First-principles data

compound  space group  method  result
Sr5Cd2Sb5F  Cmcm  r2SCAN+rVV10  density of states at the Fermi energy including spin-orbit interaction 0.08 per eV per atom
CeRh2Sn  Amm2  r2SCAN  density of states at the Fermi energy including spin-orbit interaction 0.37 per eV per atom
Pd7GaTe2  I4/mmm  r2SCAN  density of states at the Fermi energy including spin-orbit interaction 0.46 per eV per atom
SrCa3Au4  P4/mmm  r2SCAN  density of states at the Fermi energy including spin-orbit interaction 0.67 per eV per atom
Y3Ru2Hg  P4/mmm  r2SCAN  density of states at the Fermi energy including spin-orbit interaction 0.53 per eV per atom
CaYIr4Ge4  P4/mmm  r2SCAN  density of states at the Fermi energy including spin-orbit interaction 0.32 per eV per atom
TaFeRuPt  Pmmm  r2SCAN  density of states at the Fermi energy including spin-orbit interaction 0.45 per eV per atom; cohesive energy including spin-orbit coupling 6.27 eV/atom
MnAm2SbO7  Imma  r2SCAN+U  density of states at the Fermi energy including spin-orbit interaction 0.36 per eV per atom
Ni5Ir2Ga  Fmmm  r2SCAN  density of states at the Fermi energy including spin-orbit interaction 1.05 per eV per atom
La6Bi3AsTe2  C2/m  r2SCAN+rVV10  density of states at the Fermi energy including spin-orbit interaction 0.39 per eV per atom
Mn2Ni2IrPtAl2  P-4m2  r2SCAN  density of states at the Fermi energy including spin-orbit interaction 0.44 per eV per atom; cohesive energy including spin-orbit coupling 4.95 eV/atom
Pd4Au5Bi  C2/m  r2SCAN  density of states at the Fermi energy including spin-orbit interaction 0.34 per eV per atom
Hf5Ge2Si2  Cmce  r2SCAN  density of states at the Fermi energy including spin-orbit interaction 0.58 per eV per atom
Ce2RhIr3Si4  P-4m2  r2SCAN  density of states at the Fermi energy including spin-orbit interaction 0.65 per eV per atom
Pu2Ru2CP2  C2/m  r2SCAN  density of states at the Fermi energy including spin-orbit interaction 0.69 per eV per atom
Ca2RhPt2  Immm  r2SCAN  density of states at the Fermi energy including spin-orbit interaction 0.39 per eV per atom; cohesive energy including spin-orbit coupling 4.73 eV/atom